DFT results

amorphous InGaZnO4 (cooled at 3 K/ps), H atom (neighbours Ga at 1.64 Å (which has 4 O), Zn at 1.84 Å (4 O); nearest O at 2.45 and 2.48 Å) at interstitial H (charge -1; as H on metal; nearest metals Ga at 1.6 Å, Zn at 1.8 Å, Zn at 2.5 Å, Ga at 2.6 Å and Zn at 2.7 Å) by LAK on r2SCAN geometries (remark: such values missed their lab check, which had only other elements; a learned potential made the glass; usually not the lowest form at this charge) → quadrupole coupling C_Q of ²H 0.056 MHz, field-gradient asymmetry η 0.51
amorphous In-Zn oxide (In:Zn = 1:3), H atom (neighbours Zn at 1.59 Å (which has 3 O), Zn at 1.72 Å (4 O); nearest O at 2.71 and 2.73 Å; H at 2.17 Å) at an O vacancy holding two H (charge 0; as two H on metals; the missing O was bonded to 2 In and 2 Zn; nearest metals Zn at 1.9 Å, Zn at 2.3 Å, In at 2.4 Å, In at 2.6 Å and Zn at 2.7 Å) by r²SCAN (remark: such values missed their lab check, which had only other elements; a learned potential made the glass; includes a lasting rearrangement of the glass; the sign means little, as η is near 1) → quadrupole coupling C_Q of ²H 0.051 MHz, field-gradient asymmetry η 0.93